Calculated properties

HfO2 [Pca21], +2.4% biaxial strain in the (001) plane by PBEsol => largest Hf–ligand distance in the first coordination shell 2.305 Å, relative change in the (001) interplanar spacing -1.376 %
Hf3Zr [Pmm2] by PBEsol => largest Hf–ligand distance in the first coordination shell 3.177 Å
HfTaN₂ [Amm2], under uniaxial strain of +2% in the [001] direction by PBEsol => largest Hf–ligand distance in the first coordination shell 2.277 Å, avg. transverse strain εT -0.451 %
HfSnO₄ [P2/c], -3.6% isotropic strain within the (010) plane by PBE => largest Hf–ligand distance in the first coordination shell 2.097 Å, relative change in the (010) interplanar spacing 4.290 %
Hf2Ti2VSi3 [Pm], -1.5% biaxial strain in the (010) plane by PBE => largest Hf–ligand distance in the first coordination shell 2.862 Å, relative change in the (010) interplanar spacing 1.647 %
Hf₃Zr₂TiN₆ [C2/m], under uniaxial strain of +3.6% in the [001] direction by r2SCAN => largest Hf–ligand distance in the first coordination shell 2.325 Å, avg. transverse strain εT -0.893 %
HfNb₃O₈ [Immm], under 3 GPa pressure by r2SCAN => largest Hf–ligand distance in the first coordination shell 2.085 Å, volume change -1.167 %
ordered Hf₀.₂₅Ti₀.₇₅O₂ [Immm], under uniaxial strain of +2% in the [010] direction by PBE => largest Hf–ligand distance in the first coordination shell 2.122 Å, avg. transverse strain εT -0.192 %